Within PET-OMat-S (machine-learned potential), Ga4P2AsSb (Amm2) is found to have a lowest Γ-point phonon frequency excluding acoustic modes (imaginary reported as negative) of 47.29 1/cm. Within MACE-MPA-0+D3(BJ) (machine-learned potential), HfZr3Se8 (hafnium zirconium selenide) (C2/c, #15) is found to have an E_f of -1.20 eV atom⁻¹. R8 Ge was studied in GGA-PBE, where its density of states N(E) averaged over approximately EF ± 0.2 eV equals 0.129 states/eV per atom. A nanosheet of Hf2SSe2Te was studied in GGA-PBE (remark: doubtful), where its WF equals 5.02 eV. Within r²SCAN, Pb2Cd3ZnSe6 (lead cadmium zinc selenide) (P4/mmm, #123) (at 1.5 GPa) is found to have a volume change of -2.373 %. Measurements on MgSiO3 (R-3) find a formation enthalpy of -1490 kJ/mol, or -3.0875 eV/atom (ilmenite, 298 K). Within GGA-PBEsol, ilmenite-type MgSiO3 is found to have an E_f of -2.79 eV atom⁻¹. Within r²SCAN, a sheet of Ti2Te3S (+3% biaxial strain in its plane) is found to have a WF of 5.24 eV. Within GGA-PBEsol, intermetallic PdCdInZn (P4mm, #99) is found to have a calculated energy band gap of 0.00 eV. Measurements on CdS (phase not stated) find a band gap of 2.4 eV (bulk crystal). Within HSEsol, rock-salt CdS (Fm-3m, #225) is found to have a calculated energy band gap of 1.09 eV. Within PET-OMat-S (machine-learned potential), Cd4SeTe3 (Cm) (-2.4% biaxial strain in the (100) plane) is found to have an atomic volume of 33.7 Å^3/atom. Within DFT-LDA, WCrO6 (tungsten chromium oxide) (P6/mmm, #191) is found to have a calculated energy band gap of 0.00 eV. fluorite-type PtAl2 (+1% biaxial strain in the (001) plane) was studied in MEAM (force field), where its strain-induced change in total energy equals -1.909 meV per atom and its mean in-plane stress σ∥ (positive = tensile) equals -1.174 GPa.